Calculated properties

amorphous InGaZnO4, In atom (neighbours O at 2.10, 2.16, 2.21 and 2.24 Å; H at 2.16 Å; nearest metal Zn at 2.79 Å; 1.94 Å from the defect) with the most spin in its sphere at an O vacancy holding one H (charge 0; as H on metal; the missing O was bonded to 3 In and 1 Zn; nearest metals Zn at 1.8 Å, In at 1.9 Å, In at 2.3 Å, In at 2.3 Å and Ga at 3.5 Å) by LAK on r2SCAN geometries (remark: not checked against measurements; a learned potential made the glass; it may ionize in a larger cell; the isotropic part lacks core polarization; this form is never the stable one in HSE06) => isotropic part of the ¹¹⁵In hyperfine tensor 4129 MHz, principal value of A(¹¹⁵In) with the smallest magnitude 4049 MHz, ¹¹⁵In A-tensor principal value (middle by absolute value) 4051 MHz, ¹¹⁵In HFCC (largest-magnitude principal component) 4287 MHz
conversion of adsorbed Ir(acac)3 into adsorbed Ir(acac)2 plus adsorbed acac on Ir(211) covered beforehand with 5.5 CH3 per nm², 1.82 nm² cell, acac: acetylacetonate by harmonic transition-state theory on r2SCAN+rVV10//rev-vdW-DF2 (remark: the same calculation in rev-vdW-DF2 missed its lab check on clean surfaces' barriers; may be too fast, as any rise to the separated fragments isn't counted) => log10 of the rate constant of the forward reaction in s⁻¹ at 200 °C -13.0, log10 of the rate constant of the forward reaction in s⁻¹ at 300 °C -8.5, log10 of the rate constant of the forward reaction in s⁻¹ at 400 °C -5.3, log₁₀ of the reaction probability per gas-surface collision at 300 °C, without blocking by the layer -16.2
CH3CH2CH2CH3 adsorbed on the Co/Si-terminated CoSi2(110) surface by rev-vdW-DF2 (remark: this method missed its lab check on binding energies) => ΔG_ads (harmonic approximation, 200 °C, 10 Pa) 0.68 eV, ΔG_ads (harmonic approximation, 300 °C, 10 Pa) 0.91 eV, ΔG_ads (harmonic approximation, 400 °C, 10 Pa) 1.13 eV
MoP (space group P-6m2), interstitial Mn atom by DFT (r2SCAN) (remark: not checked against measurements) => solution energy of Mn relative to bulk Mn 4.10 eV
the reaction Al(C2H5)3* → Al(C2H5)2* + C2H5* on Al/Rh-terminated RhAl(110) precovered with 3.0 PF3 per nm², 1.01 nm² cell by harmonic transition-state theory on rev-vdW-DF2 (remark: this method missed its lab check on clean surfaces' barriers; the layer rearranges into a higher form than its reference, and a lower one may exist; may be too fast, as any rise to the separated fragments isn't counted) => log₁₀ of the reaction probability per gas-surface collision at 300 °C, without blocking by the layer -1.1
GaN, Sc-on-Ga substitution adjacent to an As-on-N substitution, charge +2, spin 1, about Cs symmetry by DD-PBE0 on HSE06 geometries => total spin population on the As atoms 0.78 electrons, total spin population on the Ga atoms 0.21 electrons, total spin population on the N atoms 1.02 electrons, total spin population on the Sc atoms 0.00 electrons
a free-standing (010) film of 6 cation layers cut from polar orthorhombic (Pca21) Hf0.5Zr0.5O2, polar axis c, Hf and Zr in alternate planes, 1×2 cell, bare by r2SCAN+rVV10 (remark: not checked against measurements; it may have no barrier to the lower form; only metastable; the k-mesh can miss a band edge) => IP (surface with the higher vacuum level) 8.18 eV, IE (lower-E_vac face) 7.39 eV, electron affinity referenced to the higher of the slab's two vacuum levels 4.00 eV, electron affinity χ at the face with the lower vacuum level 3.20 eV
gas-phase dissociative ionization e⁻ + Hf(NMe2)3(SMe) → Hf(NMe2)2(SMe)⁺ + NMe2 + 2 e⁻ by r2SCAN-D4//ωB97X-D3(BJ) (remark: not checked against measurements) => thermochemical onset at 0 K 9.52 eV
Si, Sn on a lattice site adjacent to Au on a lattice site, net spin 2 μB at charge +1 and 1 μB at charge 0 by hybrid DFT (HSE06) (remark: the spin is unsure; such energies were too low in their lab check) => Eem for electron capture at q = +1 (vertical, if radiative) 0.67 eV, E_abs for electron photoemission to the conduction band from q = 0 (vertical) 0.96 eV, vertical photoluminescence energy for hole capture at charge 0 0.18 eV, vertical photoionisation energy for hole release from charge state +1 0.47 eV
gaseous Sn(OH)(iPr-amd), name: (N,N'-diisopropylacetamidinato)(hydroxo)tin by r2SCAN-D4//ωB97X-D3(BJ) (remark: not checked against measurements) => vertical ionisation energy (VIE) 7.46 eV, ionization energy (adiabatic) 7.04 eV
sequential thermal exposure of Si/Ti-terminated Ti5Si3(0001) to Ti(N(CH3)2)4 and then SiH4 for Ti5Si3 ALD, doses: 10 Pa for 2 s then 100 Pa for 10 s, with 5 s purges by a mean-field microkinetic model on r2SCAN+rVV10//rev-vdW-DF2 (worse than guessing on published processes) (remark: this model missed its lab check; the model has no sink for the precursor's carbon, so any that stays limits growth; no growth of Ti5Si3, with solid TiN favoured; that may be false, as this functional puts deposition too far uphill) => net Si atom uptake per ALD cycle at 100 °C 0.00 atoms/nm², net Ti atom uptake per ALD cycle at 100 °C 0.00 atoms/nm², net Si atom uptake per ALD cycle at 200 °C 0.0094 atoms/nm², net Ti atom uptake per ALD cycle at 200 °C 0.011 atoms/nm²
intergranular diffusion of S along the Σ9 (114)[1-10] symmetric tilt boundary in bcc Mo by DFT (PBEsol) (remark: the same calculation in r2SCAN missed its lab check) => excess energy of S on a substitutional site over the most favorable S configuration there 0.25 eV, E(S_Mo + V_Mo pair) − E(most stable S state there) 1.71 eV, E(S interstitial or interstitialcy) − E(most stable S state there) 0.00 eV
Ge, Ru on a lattice site, at the measured lattice, charge -1, spin 1/2, about C3v symmetry, nucleus: Ge with 4 Ge at 2.44 to 2.45 Å, 8.08 Å from the atom with the most spin, mean of 3 alike by hybrid DFT (HSE06) (remark: sensitive to the k-mesh) => Voronoi spin population of the atom 0.008 electrons, atomic s spin population ρs (PAW sphere) 0.003 electrons, PAW-sphere p spin population of the atom 0.002 electrons
amorphous In2O3, O atom (bonded to 4 In; 3.93 Å from the defect) at interstitial H (charge -1; as H on metal; nearest metals In at 1.9 Å, In at 2.0 Å, In at 2.8 Å, In at 3.0 Å and In at 3.3 Å) by DFT (r2SCAN) (remark: such values missed their lab check; a learned potential made the glass; usually not the lowest form at this charge) => C_Q(¹⁷O) -1.94 MHz, quadrupole asymmetry parameter η 0.76
amorphous In-Ga oxide (In:Ga = 3:1), O atom (bonded to 1 In and 2 Ga at 1.87 to 2.20 Å), defect-free, quenched sample 5 by r2SCAN with semicore states (remark: such values missed their lab check; a learned potential made the glass) => C_Q(¹⁷O) 3.82 MHz
amorphous In-Ga oxide (In:Ga = 2:1), In atom (bonded to 5 O and 1 H; to 6 O without the defect; 2.12 Å from the defect) at an O vacancy holding one H (charge +1; as H on metal; the missing O was bonded to 2 In and 2 Ga; nearest metals In at 1.9 Å, Ga at 2.0 Å, In at 2.1 Å, Ga at 2.9 Å and Ga at 3.6 Å) by DFT (r2SCAN) (remark: such values missed their lab check, which had only other elements; a learned potential made the glass; includes a lasting rearrangement of the glass) => ¹¹⁵In quadrupolar coupling constant C_Q 280 MHz, quadrupole asymmetry parameter η 0.46